First-principles data

With DD-RSH-CAM, we obtain for carbon incorporated on the sulfur sublattice (C_S) in triclinic ordered GeSe₀.₇₅S₀.₂₅ [P-1] (an ordered alloy) a nearest-neighbour C–Ge distance, charge state 0 of 1.82 Å, a carbon displacement from the lattice site in the 0 charge state of 0.44 Å, a nearest-neighbour C–Ge distance, charge state -1 of 2.03 Å, a carbon displacement from the lattice site in the -1 charge state of 0.32 Å, a nearest-neighbour C–Ge distance, charge state -2 of 2.01 Å and a carbon displacement from the lattice site in the -2 charge state of 0.31 Å.